First-principles data

Crystal, Space group, Functional, Remark, Energy of mixing from MgSe and CdSe in the F-43m structure [meV/atom]
Cd3MgSe4, P-43m, HSE06, doubtful: it includes the strain energy of another functional's geometry, 1.320